At the r2SCAN level, Li at an Ti site in a-Ti<sub>42</sub>Si<sub>8</sub>N<sub>50</sub> (unweighted average over sites) (remark: a learned potential made the glass) shows a q<sub>Bader</sub>(Li) of 0.88 e, a V<sub>B</sub>(Li) of 3.1 Å^3, an on-site magnetic moment of Li of 0 Bohr magnetons and a d<sub>NN</sub> of Li of 1.99 Å.